When SiGe₁₁ (C222) is calculated with r2SCAN, the V/N is 22.6 Å³ per atom.